orthorhombic MnGaSi [Fdd2] by r²SCAN -> net spin moment 0.00 μB per atom
monoclinic HfSn3O5 [C2/m] by r2SCAN+rVV10 -> net spin moment 0.00 μB per atom
W3Ru3Cd [Pm] by r²SCAN -> net spin moment 0.00 μB per atom
Nb5Co4Ge [P1] by r²SCAN -> net spin moment 0.00 μB per atom
orthorhombic ZnRu2O5 [Cmcm] by r²SCAN -> net spin moment 0.00 μB per atom
triclinic NiMnS2 [P-1] by r2SCAN+rVV10 -> net spin moment 0.00 μB per atom
triclinic LaFeSnO5 [P-1] by r2SCAN+U+rVV10 -> net spin moment 0.00 μB per atom
rhombohedral LiFe2(PO4)3 [R-3] by r2SCAN+U -> net spin moment 0.00 μB per atom